[r²SCAN on HSE06 geometries] α-Al2O3 (R-3c), Ta on Al's site, charge 0, spin 1, about C3 symmetry, nucleus: Al with 6 O at 1.84 to 1.98 Å, 3.57 Å from the atom with the most spin, mean of 3 alike: N↑ − N↓ in the atom's Voronoi cell = 0.004 electrons